First-principles data

| crystal | case | method | remark | Arrhenius activation energy of the surface reaction starting from the adsorbed state at 250 °C [eV] | log10(k/s⁻¹) from the adsorbed state at 250 °C | log10 kr (reverse reaction, kr in s⁻¹) at 250 °C | Arrhenius desorption energy E_des of the gaseous product, T = 250 °C [eV] | common logarithm of k_des in s⁻¹ for the volatile product at 250 °C | lg of the reactive collision probability at the surface at 250 °C |
|---|---|---|---|---|---|---|---|---|---|
| bare Ru(0001) | reaction C6H17N2Si* + H2 → SiMe2(NMe2)2 + H* at a full inhibitor layer of bis(dimethylamino)dimethylsilane (bound by SiMe2(NMe2)2 → SiC6H17N2* + ½ H2; 1.9 per nm²), 1.57 nm² cell, gas at 10 Pa | transition-state theory on optB88-vdW//r²SCAN+rVV10 | r2SCAN+rVV10 missed its lab check on layers' densities and losses; the reference surface relaxed to a lower form | 0.42 | 8.0 | 5.3 | 1.04 | 11.3 | -5.7 |